r2SCAN shifted to the HSE06 gap run on Sr2GaNbO6 (I4/m) finished: optical absorption edge at 1 μm⁻¹ (direct transitions only) = 5.10 eV, calculated offset of the absorption onset above the band gap = 0.14 eV, optical absorption edge at 10 μm⁻¹ (direct transitions only) = 5.52 eV, 589 nm absorption coefficient due to k-conserving transitions = 0.00 per μm, ideal solar cell efficiency η (thickness L = 0.5 μm, direct absorption) = 0.0 %
r2SCAN meta-GGA run on GdScGe2O7 (C2) finished: C44 = 39.3 GPa, C55 = 74.3 GPa, C66 = 48.6 GPa, C15 = -4.2 GPa, C25 = 39.5 GPa, C35 = 19.9 GPa
r2SCAN meta-GGA run on YNi4P2 (R-3m) finished: 450 nm reflectance = 39 %, 550 nm reflectance = 46 %, 633 nm reflectance = 51 %, 650 nm reflectance = 52 %
r2SCAN meta-GGA run on ScTaRuIr (F-43m) finished: CIELAB lightness = 74, color coordinate a* = 1, b* = -1, metric chroma C*_ab = 1
r2SCAN meta-GGA run on Ca12Zn5In (Immm) finished: resistivity–mean free path product along the worst axis = 41.7 ×10⁻¹⁶ Ω m², spin polarization P of the electric current = -5 %
r2SCAN meta-GGA run on SrCaNi4Ge2 (P-6m2) finished: width of the photon-energy range with hyperbolic dispersion = 0.73 eV, average interband contribution to Im(ε) in the 800–2500 nm range = 8.4
r2SCAN shifted to the HSE06 gap run on matlockite-type SrBrF (P4/nmm) finished: optical absorption edge at 1 μm⁻¹ (direct transitions only) = 6.65 eV, calculated offset of the absorption onset above the band gap = 0.18 eV, optical absorption edge at 10 μm⁻¹ (direct transitions only) = 7.20 eV, 589 nm absorption coefficient due to k-conserving transitions = 0.00 per μm, ideal solar cell efficiency η (thickness L = 0.5 μm, direct absorption) = 0.0 %
r2SCAN shifted to the HSE06 gap run on TmAcNpO6 (P-31c) finished: real part of the refractive index at 589 nm with the electric field perpendicular to c = 2.05, n (E ∥ c, λ = 589 nm) = 1.93
r2SCAN+rVV10 run on (C6H8N4)I2 (C2/m) finished: calculated band-gap energy = 3.05 eV
r2SCAN meta-GGA run on MoMn2GeN (P4/mmm) finished: CIELAB lightness = 79, color coordinate a* = -2, b* = 2, metric chroma C*_ab = 3
r2SCAN meta-GGA run on NaCuThS3 (Cmcm) finished: electron DOS mass m_de = 1.3 m0, N_C (300 K) = 3.6e+19 cm⁻³, energy separation to the next conduction band = 0.08 eV, hole effective mass m_h* = 2.2 m0, m_h* (DOS) = 5.2 m0, N_V (300 K) = 3e+20 cm⁻³
r2SCAN meta-GGA run on Ca3Al4Si6 (P-3m1) finished: imaginary part of the interband dielectric function at 0.5 eV = 4.3, imaginary part of the interband dielectric function at 0.75 eV = 4.8, imaginary part of the interband dielectric function at 1 eV = 8.1, imaginary part of the interband dielectric function at 1.25 eV = 6.3, imaginary part of the interband dielectric function at 1.5 eV = 6.8, imaginary part of the interband dielectric function at 2 eV = 11